{"formula": "the aqueous cleavage of the Si-O bond of Si(OSiH3)2Cl-OSiH3 (a cluster model of SiO2) by H3PO4", "case": "3 further explicit waters, etchant at 1 mol/L, associative path", "xc": "ωB97M-V/C-PCM//B3LYP-D4", "remark": "this method missed its lab check", "ΔG of the reactant complex vs. separated reactants (25 °C) [kJ/mol]": 36.9, "Gibbs energy of activation Δ‡G for TS1 measured from the isolated reactants (formation of the Si-O bond, 25 °C) [kJ/mol]": 53.3, "free energy of the adduct intermediate relative to the isolated reactants at 25 °C [kJ/mol]": 52.5, "ΔG(separated reactants → TS2) for Si–O bond cleavage with transfer of hydrogen at 25 °C [kJ/mol]": 83.4, "product-complex free energy at 25 °C, referenced to the free reactants [kJ/mol]": 53.1}
{"formula": "oxidative attack of Br2 on the Ge–Te bond of the GeH2(OH)–TeGeH3 cluster model of GeTe in water", "case": "3 more waters included explicitly, 1 mol dm⁻³ etchant, oxidation proceeds stepwise", "xc": "PBE0-D3(BJ)/SMD//B3LYP-D4", "remark": "this method missed its lab check", "ΔG of the reactant complex vs. separated reactants (25 °C) [kJ/mol]": 16.9, "Gibbs energy change on forming the intermediate (bond not yet broken) from the isolated reactants at 25 °C [kJ/mol]": -70.9, "product-complex free energy at 25 °C, referenced to the free reactants [kJ/mol]": -149.1}
{"formula": "Si–O bond cleavage in Si(OH)3-OHf(OH)3 (hafnium silicate cluster model) by H3PO4 in aqueous solution", "case": "extra explicit waters: 3, etchant: 1 M, mechanism: associative", "xc": "r2SCAN-D4/SMD//B3LYP-D4", "remark": "this method missed its lab check; includes the metal's uptake of water; the metal may hold too few waters; forms with a further bridge, which can be much lower, were left out", "ΔG of the reactant complex vs. separated reactants (25 °C) [kJ/mol]": -64.7, "Gibbs free energy of the first transition state (Si-O bond formation and H transfer) relative to the separated reactants at 25 °C [kJ/mol]": -5.2, "free energy of the adduct intermediate relative to the isolated reactants at 25 °C [kJ/mol]": -14.4, "ΔG_TS2 relative to the free reactants (Si-O breaking, T = 25 °C) [kJ/mol]": 0.9, "product-complex free energy at 25 °C, referenced to the free reactants [kJ/mol]": -49.4}
{"formula": "the aqueous cleavage of the Ge-F bond of Ge(OH)3-F by HCl", "case": "3 further explicit waters, etchant at 1 mol/L, its parts already together, associative path", "xc": "LC-ωPBE-D3(BJ)/SMD//B3LYP-D4", "remark": "this method missed its lab check", "ΔG of the reactant complex vs. separated reactants (25 °C) [kJ/mol]": 17.4, "Gibbs energy of activation Δ‡G for TS1 measured from the isolated reactants (formation of the Ge-Cl bond, 25 °C) [kJ/mol]": 22.1, "free energy of the adduct intermediate relative to the isolated reactants at 25 °C [kJ/mol]": 11.1, "ΔG(separated reactants → TS2) for Ge–F bond cleavage with transfer of hydrogen at 25 °C [kJ/mol]": 31.8, "product-complex free energy at 25 °C, referenced to the free reactants [kJ/mol]": 10.5}